Simulation summary

[PBEsol] Pt5 Rh3 (I4/mmm) (remark: doubtful): mixing energy relative to Rh and Pt in the Fm-3m structure = -12.34 meV/atom